Computed values

Q: What does RPBE give for non-defect Hf-O bond near the interface of a-InGa₃Zn₂O₈ covered by a-HfO₂ (3.0 Å into the amorphous HfO2 from interface 1, total charge 0, reaction: Hf-O + H2 → Hf-H + H-O) (remark: one path at one site in one model; the reactants have a lower arrangement; not checked against measurements)?
A: The initial-state energy, E_IS, with the lone neutral site and H₂ in the gas phase as the energy zero is 1.71 eV.

Q: What does HISS give for a V_O centre in the near-interface region of the SiO₂/4H-SiC(11-20) system (0.0 Å into the amorphous SiO2 from interface 1, total charge 0, reaction: Si-Si + H2 → Si-H + H-Si) (remark: one path at one site in one model; may include a change elsewhere in the stack; the reactants have a lower arrangement; not checked against measurements)?
A: The initial-state energy, E_IS, with the lone neutral site and H₂ in the gas phase as the energy zero is 0.36 eV.